[transition-state theory on ωB97M-V//r2SCAN+rVV10] α-cristobalite SiO2(101) with single silanols (one OH per surface Si) at 4.9 per nm², reaction O-Fe(C5H5)* + N2H4 → O-Fe(NHNH2)* + CpH (co-reactant's ligand exchange; following O-H* + FeCp2 → O-Fe(C5H5)* + CpH; the grafted Fe is bonded to one O and one OH of the surface), 1.63 nm² slab cell (remark: r2SCAN+rVV10 missed its lab check on barriers; a lower path may exist; the products lie above the transition state): log10 k_ads→TS (k in s⁻¹) at 400 °C = 0.6